Calculated properties

* V_O + 2 H near the a-HfO2/a-InGaZn4O7 interface, 0.9 Å into the amorphous InGaZn4O7 from interface 2: HSE (remark: one site in one model; the passivant doesn't stay bonded at the defect; a nearby site is lower; a lower state of another sort isn't counted; includes a wider rearrangement of the stack; this method missed its lab check) (+4/+2) charge transition level above the VBM of amorphous InGaZn4O7 1.29 eV
* zinc substituting for aluminum near the interface of amorphous Al2O3 on amorphous InGaZn4O7, 0.9 Å into the amorphous Al2O3 from interface 1, at a site bonded to 4 O: r²SCAN (remark: one site in one model; the glass itself may hold the carrier; the same calculation in HSE06 missed its lab check) (0/-1) charge transition level above the VBM of amorphous InGaZn4O7 0.05 eV